{"formula": "(OF2)(PF5)", "sg": "P21", "xc": "r2SCAN+rVV10", "bulk modulus K [GPa]": 11}
{"formula": "KInSb4", "sg": "C2", "case": "temperature: 300", "xc": "r2SCAN+rVV10", "lattice thermal conductivity along [001] at 300 K obtained by solving the BTE with r2SCAN force constants [W/(m·K)]": 0.50}